DFT results

When a neutral S-site vacancy (V_S) (site 3 of 3) in Gd3CoAlS7 (P63, hexagonal) (24-atom supercell) is calculated with PBEsol+DMFT, the highest long-lived on-site d-electron moment in the paramagnetic (PM) phase is 1.694 μ_B and the largest instantaneous d-electron local moment is 1.862 μ_B.

When a S atom occupying a P lattice site (S_P) (site 2 of 4) in In6GaP7 (P1, triclinic) (1 of 14 replaced) is calculated with DFT-r2SCAN, the lattice parameter along the a axis is 5.872 Å, the unit-cell parameter b is 7.202 Å, the unit cell dimension c is 9.292 Å, the average distance from the impurity site to the 4 nearest atoms is 2.609 Å and the lattice volume change on a per-atom basis is 1.331 %.

We ran DFT-PBEsol on the (110) surface of Al2SbBi (I-42d) (4.4 Å film) and found that its VBM depth below vacuum is 4.90 eV.

When the (010) surface of Sc6Cu5Zn (Cmmm) (20.5 Å film) is calculated with r2SCAN+D3(BJ) (remark: doubtful: it includes the strain energy of another functional's geometry), the surface energy is 1.70 J m⁻².

We ran DFT-r2SCAN on an Y atom occupying a Sb lattice site (Y_Sb) in SnSb2Te4 (R-3m, rhombohedral) (1 of 8 replaced) and found that its theoretical largest energy gap near the Fermi level is 0.702 eV and its theoretical electronic gap between occupied and empty levels is 0.702 eV.

When Hf2S (dihafnium sulfide) (P63/mmc, hexagonal) is calculated with TM, the DOS near E_F (about ±0.4 eV) is 0.450 states/eV per atom.

We ran DFT-r2SCAN on the Cd2SeTe(110) surface (I-42d, tetragonal) (8.9 Å thick) and found that its electron affinity is 3.99 eV.

We ran DFT-PBEsol on the TiGeO4(001) surface (P21/c, monoclinic) (9.8 Å thick) and found that its electron affinity is 4.87 eV.